Calculated properties

| Formula | System | Method | Remark | Result |
|---|---|---|---|---|
| Fe on Ga's site with added H near the interface of amorphous SiO2 on amorphous InGaZnO4 | 2.6 Å into the amorphous InGaZnO4 from interface 1 | hybrid DFT (HSE06) | one site in one model; one charge is only metastable; the glass itself may hold the carrier; not checked against measurements | (+1/0) charge transition level above the a-InGaZnO₄ VBM 3.13 eV |
| V_O complex with 2 N replacing 2 neighboring O, near the a-Al₂O₃/a-InGaZnO₄ interface | within non-crystalline InGaZnO₄, 0.7 Å from interface no. 2 | HISS | one site in one model; a metastable level in HSE06; involves a charge at which two N have bonded as N2 or its anion; the defect moves or rebonds away from this site; includes a wider rearrangement of the stack; the same calculation in HSE06 missed its lab check | (+2/+1) charge transition level above the a-InGaZnO₄ VBM 2.16 eV |
| interstitial O near the a-HfO₂/a-InGaZnO₄ interface | in a-InGaZnO₄ 6.9 Å from interface 2, nearest neighbours 1 In + 1 O + 1 Zn when q = 0, 1 Ga + 3 Zn when q = -2 | DFT (r2SCAN) | one site in one model; the glass itself may hold the carrier; includes a wider rearrangement of the stack; the defect moves or rebonds away from this site; not converged with the cell's size; its depth differs with its charge; the same calculation in HSE06 missed its lab check | (0/-2) charge transition level above the a-InGaZnO₄ VBM 0.75 eV |